Calculated properties

Calculations on Ti$_{2}$CuNiAl$_{10}$ intermetallic (Pm) with r²SCAN (remark: doubtful: it includes the strain energy of another functional's geometry) yield an E$_{mix}$ (ref. TiCuAl$_{5}$ and TiNiAl$_{5}$, both R3m) of 2.093 meV/atom.